r2SCAN+rVV10//rev-vdW-DF2 run on surface reaction CH2NH2_ads → CH2NH_ads + H_ads on NiAl(110), Al/Ni termination (remark: not checked against measurements) finished: ΔE of reaction with adsorbates at infinite separation = -0.04 eV